{"compound": "one Ag atom on free-standing monolayer 1H-MoS2 with O in place of one S of the upper face", "method": "r2SCAN+rVV10", "remark": "this method missed its lab check", "binding energy (at its deepest site, against the free atom, positive if bound) [eV]": 0.93, "energy relative to the free atom (at the transition state for passing through) [eV]": 5.22, "energy relative to bulk Ag (at its deepest site) [eV]": 2.23, "energy relative to bulk Ag (at the transition state for passing through) [eV]": 8.38, "energy relative to an adatom on the pristine sheet (at its deepest site) [eV]": -0.07, "energy relative to an adatom on the pristine sheet (at the transition state for passing through) [eV]": 6.09}
{"compound": "one Co atom on free-standing monolayer 1H-MoSe2 with one Mo vacancy", "method": "rev-vdW-DF2 on r2SCAN+rVV10 geometries", "remark": "the same calculation in r2SCAN+rVV10 missed its lab check", "binding energy (at its deepest site, against the free atom, positive if bound) [eV]": 7.85, "energy relative to an adatom on the pristine sheet (at its deepest site) [eV]": -5.52}
{"compound": "Cu", "space_group": "Fm-3m, #225", "system": "Mo_Cu + H_i defect complex, 108-site supercell", "method": "r²SCAN", "remark": "not checked against measurements", "binding energy (of the most stable configuration found, positive if they attract) [eV]": 0.216}
{"compound": "single Zn atom on free-standing monolayer 1H-MoS2 with a V_MoS3 vacancy complex (one Mo and three neighbouring S, cut from the upper face)", "method": "HSE06+rVV10 on r2SCAN+rVV10 geometries", "remark": "the same calculation in r2SCAN+rVV10 missed its lab check", "binding energy (at its deepest site, against the free atom, positive if bound) [eV]": 1.77, "energy relative to an adatom on the pristine sheet (at its deepest site) [eV]": -1.56}
{"compound": "Al", "space_group": "Fm-3m", "system": "Ti-B pair (Ti on Al's site and interstitial B), 108-site supercell", "method": "PBEsol on rescaled r2SCAN geometries", "remark": "not checked against measurements; takes r2SCAN's k-mesh correction, which is too large for this functional; the interaction reaches far, so further shells and periodic images may matter", "binding energy (of the most stable configuration found, positive if they attract) [eV]": 0.251}
{"compound": "single nickel adatom on suspended monolayer WS2 (1H polytype) without defects", "method": "r2SCAN+rVV10", "remark": "this method missed its lab check", "binding energy (at its deepest site, against the free atom, positive if bound) [eV]": 2.99, "energy relative to the free atom (at the transition state for passing through) [eV]": 0.83, "energy relative to bulk Ni (at its deepest site) [eV]": 1.85, "energy relative to bulk Ni (at the transition state for passing through) [eV]": 5.68}
{"compound": "one Li atom on free-standing monolayer h-BN with a V_B + 3 O complex (single B vacancy, 3 rim atoms replaced by O)", "method": "rev-vdW-DF2 on r2SCAN+rVV10 geometries", "remark": "the same calculation in r2SCAN+rVV10 missed its lab check", "binding energy (at its deepest site, against the free atom, positive if bound) [eV]": 1.14, "energy relative to the free atom (at the transition state for passing through) [eV]": -0.29, "energy relative to an adatom on the pristine sheet (at its deepest site) [eV]": -0.97, "energy relative to an adatom on the pristine sheet (at the transition state for passing through) [eV]": -0.12}
{"compound": "single In atom on free-standing graphene with a single C vacancy (biaxial tension, 6%)", "method": "rev-vdW-DF2 on r2SCAN+rVV10 geometries", "remark": "the same calculation in r2SCAN+rVV10 missed its lab check", "binding energy (at its deepest site, against the free atom, positive if bound) [eV]": 3.72, "energy relative to the free atom (at the transition state for passing through) [eV]": -3.18}